Simulation summary

| Compound | Symmetry | Method | Remark | Magnetization M [Bohr magnetons per atom] |
|---|---|---|---|---|
| La5NiSe4 | R-3m | r²SCAN+rVV10 | - | 0.09 |
| zinc phosphorus trisulfide (Zn2P2S6) | C2/m | r²SCAN | - | 0.00 |
| TiV4Al2C3 | R-3m | r²SCAN | - | 0.00 |
| gadolinium metaborate (GdB3O6) | C2/c | r²SCAN | the magnetic order is undecided | 0.70 |
| titanium monohydride (TiH) | Fm-3m | PBE | - | 0.00 |
| Be3TaN3 | P-6m2 | PBE | - | 0.00 |
| Nb4TcSi3 | I4/mcm | r²SCAN | - | 0.00 |
| Li2Ag7Al3 | I4/mmm | r²SCAN | - | 0.00 |